{"compound": "vacant O site in amorphous In–Zn oxide (In:Zn = 5:1)", "system": "174-atom sample no. 7", "method": "r²SCAN", "remark": "a learned potential made the glass; not checked against measurements", "average site energy over all O sites, referenced to the lowest-energy configuration found, q = +2, local relaxation only [eV]": 1.38, "standard deviation of the energy over all O sites at charge +2, each only locally relaxed [eV]": 0.61}